Calculated properties

Crystal	System	Method	Remark	Shortest Ge–Mo interatomic distance involving the solute [Å]	net atomic charge of the Ge solute (Bader) [e]	Site volume of the Ge solute from Voronoi tessellation [Å3]
germanium at the coincidence-lattice interface of molybdenum (110) with the nitrogen-terminated (111) face of TiN	site of lowest segregation energy, one solute atom per 0.98 nm², near-coincidence match of 14:13 surface cells, in-plane rotation 0.8°, misfit accommodated by straining TiN 0.2% and -2.7%	r2SCAN	an idealized interface, with no sites tried inside the TiN	2.66	-0.59	16.2